{"compound": "the reaction Co(CO)3(NO)(g) + 3 SiH3Cl(g) → CoSi2(s) + SiHCl3(g) + 3 CO(g) + 4 H2(g) + NO(g)", "method": "rev-vdW-DF2", "remark": "this method missed its lab check, putting depositions too far uphill", "ΔE_rxn (electronic) [eV]": 1.92, "reaction free energy at 200 °C with each gas at 1 bar [eV]": -1.18, "reaction free energy at 300 °C with each gas at 1 bar [eV]": -1.76, "reaction free energy at 400 °C with each gas at 1 bar [eV]": -2.34}
{"compound": "the reaction NH* → H* + N* on Si-terminated NiSi2(111)", "method": "harmonic transition-state theory on RPBE//rev-vdW-DF2", "log10 kf(200 °C) in s⁻¹": 1.7, "log10 kf(300 °C) in s⁻¹": 3.7, "log10 kf(400 °C) in s⁻¹": 5.1, "log₁₀(k_−1/s⁻¹), reverse step, per site with θ = 1 for each reacting adsorbate, T = 300 °C": 8.5}
{"compound": "CuAl2", "space_group": "I4/mcm, No. 140", "system": "N_i-O_i defect pair, theta-phase structure, 96 sites per supercell, 2.65 Å from each other, 2 bridging host atoms, aluminum coordination 4-fold at N and 4-fold at O", "method": "RPBE on rescaled r2SCAN geometries", "remark": "not checked against measurements", "binding energy (positive for attraction) [eV]": 0.196}
{"compound": "bare W(110) versus amorphous Si3N4 with 4.3 NH2 and 4.3 NH per nm²", "system": "initial uptake of MoCl5 after the inhibitor 2,2,6,6-tetramethyl-3,5-heptanedione (enol) (100 Pa; a full layer wherever it stays), precursor partial pressure 10 Pa", "method": "transition-state theory on rev-vdW-DF2//r2SCAN+rVV10 (no better than guessing on published processes)", "remark": "this method missed its lab check on sticking probabilities; first steps on ideal surfaces, not a film's selectivity; one patch of a glass that a learned potential made; the slab has a lower form; this approach missed its lab check on selectivity; uptake on Si3N4 may be too high; uptake on W(110) may be too high", "log10 of the relative uptake rate on W(110) versus Si3N4 at 250 °C": 0.0, "log10 of the relative uptake rate on W(110) versus Si3N4 at 400 °C": 0.5}
{"compound": "ZrSi2", "space_group": "Cmcm, No. 63", "system": "substitutional Co impurity at the Si site (CoSi), Si 4c site with nearest-neighbor Si at 2.39 Å", "method": "RPBE + defect scattering theory", "remark": "not checked against measurements; it's magnetic in only some functionals", "direction-averaged residual resistivity per atomic percent in the dilute limit [μΩ cm per at.%]": 49.0}
{"compound": "[Ir(OH)3(H2O)3] in aqueous solution", "system": "oct., spin mult. 1", "method": "B3LYP-D4/C-PCM with no outer waters", "harmonic wavenumber of the highest-frequency mode [1/cm]": 3774}
{"compound": "pair of neutral Si and Kr atoms in vacuum", "system": "lowest electronic state found, classical scattering, repulsive part of the potential, Si projectile on a stationary Kr target, lab-frame energy", "method": "scalar-relativistic r2SCAN", "remark": "not checked against measurements", "Sn(E = 134 eV) [eV Å²]": 196, "Sn(E = 401 eV) [eV Å²]": 325, "Sn(E = 1335 eV) [eV Å²]": 521, "Sn(E = 4005 eV) [eV Å²]": 723}
{"compound": "amorphous-phase InGaZnO4", "system": "In atom (bonded to 5 O; 2.94 Å from the defect) at an O vacancy (charge 0; the missing O was bonded to 2 Ga and 1 Zn; nearest metals Ga at 1.4 Å, Ga at 1.5 Å, Zn at 2.8 Å, In at 2.9 Å and In at 3.4 Å)", "method": "r2SCAN meta-GGA", "remark": "such values missed their lab check, which had only other elements; a learned potential made the glass; includes a lasting rearrangement of the glass", "¹¹⁵In nuclear quadrupole coupling constant (C_Q) [MHz]": -223, "EFG asymmetry parameter η": 0.48}